Simulation summary

* ScHCl [R-3m, No. 166], nanosheet, 1-layer slab: HSE06+D3(BJ) (remark: doubtful) WF 3.42 eV
* Pd8SbSe2 [C2/m, No. 12], (100) facet, slab thickness = 13.9 Å: r2SCAN+SOC WF 4.75 eV
* In10N2AsP3Sb4 [Pm]: PBEsol formation energy from the elements 0.08 eV atom⁻¹
* GaZnAgS3 [Cm, No. 8], substitutional Se impurity at the S site (next to 1 Ag, 1 Ga and 2 Zn), 1 of 18 replaced: GW (G0W0@r2SCAN) computed largest spacing between adjacent energy levels near the Fermi level 1.965 eV, computed HOMO-LUMO energy gap ΔEHL 1.965 eV
* Al2BN3 [Amm2, No. 38]: HSE06 computed E_gap 3.88 eV
* kotulskite (palladium monotelluride), (10-10) facet, slab thickness = 3.6 Å: r2SCAN WF 4.84 eV
* SnCuNi4 [C2/m, No. 12], (100) facet, slab thickness = 11.5 Å: BEEF-vdW computed E_gap 0.00 eV
* ZrTa2N4 [Cmcm]: HSE06 formation energy from the elements -1.32 eV atom⁻¹
* AuSr2Sb [P4/mmm, No. 123], neutral Sr vacancy defect, 32 atoms/cell: HSE06 near-Fermi-level density of states (DOS, window half-width ≈ 0.4 eV) 0.278 states/eV per atom
* Co3Ti5 [P4/mmm, No. 123]: PBEsol+DMFT highest long-lived on-site d-electron moment in the paramagnetic (PM) phase 0.309 Bohr magnetons, highest instantaneous on-site magnetic moment of the d electrons 1.649 Bohr magnetons
* Ni2PtCoFe2 [P4mm, No. 99], (110) facet, slab thickness = 7.3 Å: r2SCAN WF 4.72 eV
* zircon-type hafnium(IV) silicate, substitutional Re impurity at the Si site, doped with 25% rhenium: HSE06 computed HOMO-LUMO energy gap ΔEHL 2.251 eV, cell spin magnetic moment 3 Bohr magnetons, largest on-site spin moment 1.410 Bohr magnetons
* AlRhZrMg [F-43m, No. 216], substitutional Hg impurity at the Al site, 1 of 8 replaced: HSE06 (remark: doubtful: it includes the strain energy of another functional's geometry) substitution energy 1.49 eV
* Hf3Ti2N5 [I4/mmm], Ta substituting for Hf (site 2 of 2), 1 in 15: PET-OMat-S (machine-learned potential) substitution energy 1.50 eV
* Al4Fe8U [C2/m, No. 12]: LDA (remark: doubtful) near-Fermi-level density of states (DOS, window half-width ≈ 0.4 eV) 1.271 states/eV per atom, spin polarization near EF -13.98 %, largest on-site spin moment 1.557 Bohr magnetons
* Pd4Fe2Se3S [Cm, No. 8]: PBEsol near-Fermi-level density of states (DOS, window half-width ≈ 0.4 eV) 0.547 states/eV per atom, ΔE_mix vs. Ibam FePd2Se2 and Ibam FePd2S2 3.516 meV per atom
* Au4Sr2Ge3As [P-4m2, No. 115], neutral Au vacancy defect (site 1 of 3), 30-atom supercell, referenced to the pure elements: rev-vdW-DF2 (remark: doubtful: it includes the strain energy of another functional's geometry) formation energy E_f 0.87 eV
* molybdenum diarsenide [Cmc21, No. 36], neutral Mo vacancy defect, 36 atoms/cell: PBEsol near-Fermi-level density of states (DOS, window half-width ≈ 0.4 eV) 0.316 states/eV per atom
* Mo6V [R-3m, No. 166]: r2SCAN-L near-Fermi-level density of states (DOS, window half-width ≈ 0.4 eV) 0.567 states/eV per atom
* HfZr3Se8 [R-3m], neutral Zr interstitial, 24-atom cell, from the pure elements: rev-vdW-DF2 (remark: doubtful: it includes the strain energy of another functional's geometry) formation energy E_f -1.66 eV
* ZnNiY2O6 [R-3, No. 148], (11-20) facet, slab thickness = 5.4 Å: LDA computed E_gap 0.39 eV
* Al5ZnCo4 [P4/mmm, No. 123]: r2SCAN formation energy from the elements -0.43 eV atom⁻¹
* Ag5Cu3 [I4mm], (100) surface, 9.9 Å film: OFR2 (remark: doubtful: it includes the strain energy of another functional's geometry) specific surface energy 1.19 J/m2
* Pt7MgSb2P2 [C2/m, No. 12]: r2SCAN a 5.487 Å, b 5.487 Å, c-axis lattice parameter 14.80 Å
* Mo2W4VTa [P-4m2, No. 115], substitutional Zr impurity at the Ta site, 1 of 4 replaced: HSE06 near-Fermi-level density of states (DOS, window half-width ≈ 0.4 eV) 0.380 states/eV per atom
* AlSiP3 [Pnma], (001) surface, 12.1 Å film: revTPSS IP 5.19 eV
* Ag2Ni7 [P-31m, No. 162], neutral Ni antisite on the Ag site, 27 atoms/cell: LDA near-Fermi-level density of states (DOS, window half-width ≈ 0.4 eV) 1.559 states/eV per atom, spin polarization near EF -61.28 %, cell spin magnetic moment 12.42 Bohr magnetons, largest on-site spin moment 0.605 Bohr magnetons
* Cs2AuAs [Cmcm], neutral As vacancy, 32-atom cell: HSE06 (remark: doubtful: the moment doesn't fit the electron count, so bands are partly filled on this k-mesh) computed largest spacing between adjacent energy levels near the Fermi level 1.051 eV, computed HOMO-LUMO energy gap ΔEHL 0.000 eV, cell spin magnetic moment 0.750 Bohr magnetons, largest on-site spin moment 0.033 Bohr magnetons
* Ca3Sr7 [P-1, No. 2], substitutional Y impurity at the Sr site (site 2 of 4), 1 of 21 replaced: SevenNet-l3i5 (machine-learned potential) substitution energy 0.63 eV
* Al2AgNi [P4/mmm, No. 123], substitutional Co impurity at the Ni site, 1 of 8 replaced: OFR2 (remark: doubtful) near-Fermi-level density of states (DOS, window half-width ≈ 0.4 eV) 0.312 states/eV per atom
* beta-K2SO4-type dibarium silicate, substitutional Ga impurity at the Si site, 1 of 4 replaced: PBEsol cell spin magnetic moment 0.999 Bohr magnetons, largest on-site spin moment 0.215 Bohr magnetons
* Ni2CoMo [Cmcm, No. 63]: r2SCAN+rVV10 formation energy from the elements 0.04 eV atom⁻¹